First-principles data

According to HSE, orthorhombic perovskite NaTaO3 [Pnma] has a computed VBM–CBM gap of 4.17 eV. Experimentally, NaTaO3 (Pnma) has a band gap of 4.0 eV (orthorhombic perovskite).
According to r²SCAN, the (201) surface plane of Ba11Cd8Bi14 [C2/m] has a specific surface energy of 0.48 J m-2.
At the HSE level, NdCdAsO [P4/nmm] (remark: 4f levels left out) shows a computed Eg^dir of 1.68 eV and a computed Eg (with SOC) of 1.58 eV.
According to MPB, on r2SCAN with the gap of HSE06, La3Ga5O12 [Ia-3d] has a smallest centre-to-centre separation of a waveguide pair at λ = 450 nm of 889 nm.
At the r²SCAN level, W2O4(PO4) [P212121] shows a heat of formation of -2.34 eV per atom.
At the r2SCANh level, Zn2Zr3O8 [P63mc] shows a computed VBM–CBM gap of 4.76 eV.
At the r2SCAN+rVV10 level, the (110) surface plane of Ag2In2Te3S [C2] shows a specific surface energy of 0.40 J m-2.
At the r²SCAN level, Sc5CO5 [C2/m] shows a ρ of 4.01 g/cm³, an energy relative to competing phases of 57 meV/atom, a cohesive energy of 6.91 eV per atom and a density of states at the Fermi energy of 0.18 per eV per atom.
At the HSE level, CaCrO4 [I41/amd] shows a computed Eg^dir of 3.70 eV.
At the r²SCAN level, C36 Laves phase MgNi2 (remark: the magnetic order is undecided) shows a net magnetization of 0.18 μ_B/atom.
According to r2SCAN+U, CeCr(BO3)2 [R-3] has a frequency of the highest optical mode at q = 0 neglecting LO–TO splitting of 1249 cm^-1, a ratio of strongest-line to total infrared intensity (I_max/I_tot) of 62 %, an IIR of the most intense line of 5990 km/mol per formula unit, a volume-normalised total infrared band strength of 88.07 km/mol per Å³ and a wavenumber of the most intense infrared absorption band of 1222 cm^-1.
At the r²SCAN level, Zn2MoO4(SO3) [P21] (temperature: 300) shows a c-axis lattice thermal conductivity at 300 K from the Boltzmann transport equation with r2SCAN of 1.16 W/mK.
At the r²SCAN level, ZnRuO4 [P2/c] shows a maximum magnetic moment on an individual atom of 0.80 μ_B, a saturation magnetic polarisation Js of 0.00 T and an energy by which FM order is favored over the best competing order of -47 meV per magnetic atom.
According to r2SCAN+rVV10, CsGeTaS5 [P-1] has an average volume per atom of 25.9 A^3/atom.
At the r2SCAN, from the optical spectrum level, Nb5Si3 [I4/mcm] shows an ωp,intra of 3.71 eV.
According to r2SCAN's bands fitted to HSE06's (with spin-orbit coupling), Zn3In2Se6 [R3] has an E_CBM − E_VBM of the bands used (HSE06+SOC) of 1.77 eV.
At the r2SCAN+rVV10 level, the (001) surface of Sr2Al6O11 [Pnnm] shows a specific surface energy of 1.94 J m-2.
At the G₀W₀@r2SCAN level, Sc3TaN4 [Cmmm] shows an inelastic lifetime τ of 2 eV electrons in the G0W0 approximation of 5.9 fs, an electron IMFP at 2 eV (G0W0) of 3.6 nm, an electron IMFP at 5 eV (G0W0) of 1.0 nm, a τh at 2 eV (G₀W₀) of 5.1 fs and a hot-hole inelastic mean free path λh at 2 eV from one-shot GW of 3.5 nm.
At the r²SCAN level, SrSb3O6 [R-3] shows a heat of formation of -1.61 eV per atom.
According to r²SCAN, Pd8Se [I4/mmm] has a ratio of the second-largest to the largest principal plasma energy of 0.88, a flat-surface absorptance averaged over the solar spectrum of 26 %, a visible light transmittance of a film 10 nm thick of 23 %, a Q_LSP (−ε′/ε″) at 633 nm of 0.90, a reflectance at 633 nm of 73 % and a reflectance contrast between polarisations at 633 nm of 3 points.
According to r²SCAN, LaZrIr [Cmcm] has a heat of formation of -0.66 eV per atom.
At the r²SCAN level, Mn2Pd5Cu [Cmmm] shows a ρ of 10.13 g/cm³, an energy relative to competing phases of 14 meV/atom, a cohesive energy of 4.22 eV per atom and a density of states at the Fermi energy of 0.49 per eV per atom.
At the r²SCAN level, cubic Laves phase LuAl2 shows a λ⟨ω²⟩ (r2SCAN) of 216 meV² and an ωln of 20.0 meV.
At the r2SCANh level, CdZn2S3 [Cmc21] (remark: without LO-TO splitting) shows a maximum zone-center phonon frequency (no LO-TO splitting) of 331 cm^-1.